hexagonal lanthanum oxide (space group P-3m1), iron substitutional on lanthanum (FeLa), charge +3, spin 2, about C1 symmetry, nucleus: La with 7 O at 2.32 to 2.79 Å, 3.44 Å from the atom with the most spin
functional: r²SCAN on HSE06 geometries
remark: hardly checked against measurements for such a metal; this charge is never the stable one; a lower, rearranged state exists; the isotropic part lacks core polarization
¹³⁹La Fermi contact hyperfine coupling: 12.0 MHz
b(¹³⁹La) (A∥ = a_iso + 2b): 2.17 MHz